Ti at the Σ9 (114)[1-10] symmetric tilt grain boundary in bcc W, substituting for W, 1.17 solute atoms per nm² | DFT (r2SCAN) | minimum Ti-W distance 2.71 Å | net atomic charge of the Ti solute from Bader analysis 1.39 e | segregation-induced normal expansion of the grain boundary, relative to the undecorated boundary 0.01 Å